Simulation summary

Calculations on the reaction O-H* + Si(nPr)Cl3 → O-Si(nPr)Cl2* + HCl (Si(nPr)Cl3 = trichloro(propyl)silane) on non-crystalline Al₂O₃ with 7.2 surface OH groups per square nanometer (in-plane cell area 1.11 nm²) with ωB97M-V//r2SCAN+rVV10 (remark: r2SCAN+rVV10 missed its lab check on barriers; a lower path may exist; an adduct forms first, over the path's highest saddle; one patch of a glass that a learned potential made; the slab has a lower form) yield a transition-state energy of an earlier step on adsorption (relative to the separated reactants) of -0.64 eV.